isolated neutral Tc–Bi diatomic system, lowest electronic state found, head-on collision, by centre-of-mass energy
functional: scalar-relativistic ωB97M-V
remark: not checked against measurements; lacks spin-orbit coupling, which matters here
classical turning point at 1 eV: 2.078 Å
classical turning point at 3 eV: 1.977 Å
classical turning point at 10 eV: 1.796 Å
classical turning point at 30 eV: 1.566 Å
classical turning point at 100 eV: 1.272 Å

isolated neutral Mo–Pt diatomic system, lowest electronic state found, head-on collision, by centre-of-mass energy
functional: scalar-relativistic ωB97M-V
remark: not checked against measurements
classical turning point at 300 eV: 0.959 Å
classical turning point at 1000 eV: 0.728 Å
classical turning point at 3000 eV: 0.533 Å

isolated neutral Ne–Br diatomic system, lowest electronic state found, head-on collision, by centre-of-mass energy
functional: scalar-relativistic r2SCAN
remark: not checked against measurements
classical turning point at 1 eV: 2.057 Å
classical turning point at 3 eV: 1.778 Å
classical turning point at 10 eV: 1.449 Å
classical turning point at 30 eV: 1.147 Å
classical turning point at 100 eV: 0.879 Å
classical turning point at 300 eV: 0.667 Å

isolated neutral F–Si diatomic system, lowest electronic state found, head-on collision, by centre-of-mass energy
functional: scalar-relativistic PBE0
remark: not checked against measurements
classical turning point at 1000 eV: 0.3294 Å
classical turning point at 3000 eV: 0.1987 Å

isolated neutral Co–Zn diatomic system, lowest electronic state found, head-on collision, by centre-of-mass energy
functional: scalar-relativistic LDA
remark: not checked against measurements
classical turning point at 1000 eV: 0.532 Å
classical turning point at 3000 eV: 0.3801 Å

isolated neutral Zn–Br diatomic system, lowest electronic state found, head-on collision, by centre-of-mass energy
functional: scalar-relativistic Hartree-Fock
remark: not checked against measurements
classical turning point at 1000 eV: 0.588 Å
classical turning point at 3000 eV: 0.4092 Å

isolated neutral Ca–Ba diatomic system, lowest electronic state found, head-on collision, by centre-of-mass energy
functional: scalar-relativistic ωB97M-V
remark: not checked against measurements
classical turning point at 3000 eV: 0.422 Å

an isolated pair of neutral H and Ne atoms, lowest electronic state found, head-on collision, by centre-of-mass energy
functional: scalar-relativistic r2SCAN
remark: not checked against measurements
classical turning point at 1 eV: 1.392 Å
classical turning point at 3 eV: 1.035 Å
classical turning point at 10 eV: 0.668 Å
classical turning point at 30 eV: 0.473 Å
classical turning point at 100 eV: 0.311 Å
classical turning point at 300 eV: 0.1885 Å

isolated neutral Br–Rh diatomic system, lowest electronic state found, head-on collision, by centre-of-mass energy
functional: scalar-relativistic PBE0
remark: not checked against measurements
classical turning point at 1 eV: 1.793 Å
classical turning point at 3 eV: 1.718 Å
classical turning point at 10 eV: 1.565 Å
classical turning point at 30 eV: 1.367 Å
classical turning point at 100 eV: 1.120 Å
classical turning point at 300 eV: 0.892 Å

an isolated pair of neutral Mg and Mo atoms, lowest electronic state found, head-on collision, by centre-of-mass energy
functional: scalar-relativistic CCSD(T)
remark: not checked against measurements; less sure, as one determinant describes the pair poorly
classical turning point at 3 eV: 1.967 Å
classical turning point at 10 eV: 1.608 Å
classical turning point at 300 eV: 0.723 Å

isolated neutral Cl–Y diatomic system, lowest electronic state found, head-on collision, by centre-of-mass energy
functional: scalar-relativistic LDA
remark: not checked against measurements
classical turning point at 1000 eV: 0.537 Å
classical turning point at 3000 eV: 0.3648 Å

an isolated pair of neutral Li and Cr atoms, lowest electronic state found, head-on collision, by centre-of-mass energy
functional: scalar-relativistic r2SCAN
remark: not checked against measurements
classical turning point at 1000 eV: 0.2573 Å
classical turning point at 3000 eV: 0.1443 Å

an isolated pair of neutral Ar and Ru atoms, lowest electronic state found, head-on collision, by centre-of-mass energy
functional: scalar-relativistic CCSD(T)
remark: not checked against measurements
classical turning point at 3000 eV: 0.3855 Å

isolated neutral S–Tc diatomic system, lowest electronic state found, head-on collision, by centre-of-mass energy
functional: scalar-relativistic Hartree-Fock
remark: not checked against measurements
classical turning point at 1000 eV: 0.542 Å
classical turning point at 3000 eV: 0.370 Å

an isolated pair of neutral H and Cr atoms, lowest electronic state found, head-on collision, by centre-of-mass energy
functional: scalar-relativistic PBE0
remark: not checked against measurements
classical turning point at 1000 eV: 0.1474 Å
classical turning point at 3000 eV: 0.0715 Å

an isolated pair of neutral V and Ga atoms, lowest electronic state found, head-on collision, by centre-of-mass energy
functional: scalar-relativistic r2SCAN
remark: not checked against measurements
classical turning point at 300 eV: 0.745 Å
classical turning point at 1000 eV: 0.528 Å
classical turning point at 3000 eV: 0.3696 Å

an isolated pair of neutral Fe and Cd atoms, lowest electronic state found, head-on collision, by centre-of-mass energy
functional: scalar-relativistic CCSD(T)
remark: not checked against measurements
classical turning point at 3000 eV: 0.4334 Å

isolated neutral Cr–Hf diatomic system, lowest electronic state found, head-on collision, by centre-of-mass energy
functional: scalar-relativistic MP2
remark: not checked against measurements
classical turning point at 300 eV: 0.827 Å
classical turning point at 1000 eV: 0.622 Å
classical turning point at 3000 eV: 0.4494 Å

isolated neutral Mg–Cd diatomic system, lowest electronic state found, head-on collision, by centre-of-mass energy
functional: scalar-relativistic r2SCAN
remark: not checked against measurements
classical turning point at 1000 eV: 0.517 Å
classical turning point at 3000 eV: 0.3469 Å

isolated neutral Ti–Pb diatomic system, lowest electronic state found, head-on collision, by centre-of-mass energy
functional: scalar-relativistic MP2
remark: not checked against measurements
classical turning point at 300 eV: 0.894 Å
classical turning point at 1000 eV: 0.652 Å
classical turning point at 3000 eV: 0.4639 Å

isolated neutral Sc–Ga diatomic system, lowest electronic state found, head-on collision, by centre-of-mass energy
functional: scalar-relativistic PBE0
remark: not checked against measurements
classical turning point at 1 eV: 1.991 Å
classical turning point at 3 eV: 1.827 Å
classical turning point at 10 eV: 1.549 Å
classical turning point at 30 eV: 1.277 Å
classical turning point at 100 eV: 0.992 Å
classical turning point at 300 eV: 0.739 Å

isolated neutral Kr–Pt diatomic system, lowest electronic state found, head-on collision, by centre-of-mass energy
functional: scalar-relativistic PBE0
remark: not checked against measurements
classical turning point at 300 eV: 0.944 Å
classical turning point at 1000 eV: 0.701 Å
classical turning point at 3000 eV: 0.514 Å

free pair of neutral copper atoms, lowest electronic state found, head-on collision, by centre-of-mass energy
functional: scalar-relativistic LDA
remark: not checked against measurements
classical turning point at 1 eV: 1.621 Å
classical turning point at 3 eV: 1.545 Å
classical turning point at 10 eV: 1.395 Å
classical turning point at 30 eV: 1.205 Å
classical turning point at 100 eV: 0.972 Å
classical turning point at 300 eV: 0.758 Å

an isolated pair of neutral Kr and Hg atoms, lowest electronic state found, head-on collision, by centre-of-mass energy
functional: scalar-relativistic MP2
remark: not checked against measurements
classical turning point at 1000 eV: 0.713 Å
classical turning point at 3000 eV: 0.519 Å

isolated neutral Fe–Zr diatomic system, lowest electronic state found, head-on collision, by centre-of-mass energy
functional: scalar-relativistic LDA
remark: not checked against measurements
classical turning point at 1000 eV: 0.589 Å
classical turning point at 3000 eV: 0.4094 Å

isolated neutral B–Kr diatomic system, lowest electronic state found, head-on collision, by centre-of-mass energy
functional: scalar-relativistic MP2
remark: not checked against measurements
classical turning point at 1000 eV: 0.3647 Å
classical turning point at 3000 eV: 0.2177 Å

isolated neutral Si–Hg diatomic system, lowest electronic state found, head-on collision, by centre-of-mass energy
functional: scalar-relativistic r2SCAN
remark: not checked against measurements
classical turning point at 1 eV: 1.948 Å
classical turning point at 3 eV: 1.808 Å
classical turning point at 10 eV: 1.583 Å
classical turning point at 30 eV: 1.337 Å
classical turning point at 100 eV: 1.063 Å
classical turning point at 300 eV: 0.827 Å

an isolated pair of neutral Cu and Pt atoms, lowest electronic state found, head-on collision, by centre-of-mass energy
functional: scalar-relativistic ωB97M-V
remark: not checked against measurements; lacks spin-orbit coupling, which matters here
classical turning point at 1 eV: 1.807 Å
classical turning point at 3 eV: 1.722 Å
classical turning point at 10 eV: 1.559 Å
classical turning point at 30 eV: 1.355 Å
classical turning point at 100 eV: 1.103 Å

isolated neutral Fe–Au diatomic system, lowest electronic state found, head-on collision, by centre-of-mass energy
functional: scalar-relativistic r2SCAN
remark: not checked against measurements
classical turning point at 1000 eV: 0.651 Å
classical turning point at 3000 eV: 0.474 Å

isolated neutral As–Ag diatomic system, lowest electronic state found, head-on collision, by centre-of-mass energy
functional: scalar-relativistic r2SCAN
remark: not checked against measurements
classical turning point at 1000 eV: 0.638 Å
classical turning point at 3000 eV: 0.4599 Å

isolated neutral Se–Cs diatomic system, lowest electronic state found, head-on collision, by centre-of-mass energy
functional: scalar-relativistic ωB97M-V
remark: not checked against measurements
classical turning point at 1 eV: 2.166 Å
classical turning point at 3 eV: 2.045 Å
classical turning point at 10 eV: 1.812 Å
classical turning point at 30 eV: 1.538 Å
classical turning point at 100 eV: 1.221 Å
classical turning point at 300 eV: 0.937 Å

isolated neutral H–C diatomic system, lowest electronic state found, head-on collision, by centre-of-mass energy
functional: scalar-relativistic LDA
remark: not checked against measurements
classical turning point at 1 eV: 0.738 Å
classical turning point at 3 eV: 0.693 Å
classical turning point at 10 eV: 0.592 Å
classical turning point at 30 eV: 0.4546 Å
classical turning point at 100 eV: 0.2839 Å
classical turning point at 300 eV: 0.1494 Å